DFT results

## clean InP(110), Si atom (in Cl5Si2; bonded to 2 Cl and Si, and to P of the surface) of reacted Si2Cl6 (split into Cl5Si2 (on P) and Cl (on In)), coverage = 0.68/nm2
r2SCAN on r2SCAN+rVV10 geometries results
remark: other products may be lower
ground-state q_Bader(Si): 2.04 e
net Bader charge of the core-ionized silicon atom, core-hole charge included: 0.68 e
number of electrons gained by the adsorbate on core-hole formation from Bader analysis, which overestimates the charge transfer: 1.04

## adsorbate-free β-Si3N4(0001), surface Si atom (bonded to 3 N, and to Si of the adsorbate; 0.1 Å below the adsorbate-free surface's top heavy atom) beside the adsorbed product of the step SiCl3* → SiCl2* + Cl* (earlier: Si2Cl6 dissociates at its bond to SiCl3; SiCl3 = trichlorosilyl), coverage = 0.67/nm2
r2SCAN on r2SCAN+rVV10 geometries results
remark: the surface is metastable, as it has a lower form; the product may have lower forms
ground-state q_Bader(Si): 2.35 e
net Bader charge of the core-ionized silicon atom, core-hole charge included: 1.81 e